Simulation summary

At the r²SCAN-D4/SMD//B3LYP-D4 level, the aqueous In(OH)2(H2O)-SbH2 + HBr reaction (In–Sb cleavage, InSb cluster model) (3 additional explicit water molecules, 1 M preassociated etchant, incoming ligand binds to the metal first) (remark: this method missed its lab check; the change with temperature is unreliable; the metal has fewer neighbors than in many solids, so may react far more easily than its film; the metal may hold too few waters; ωB97M-V's barriers on metals are below measured ones) shows a log10 of the Eyring rate per bond in s⁻¹ (80 °C, 1 mol/L of preassociated etchant) of -5.9.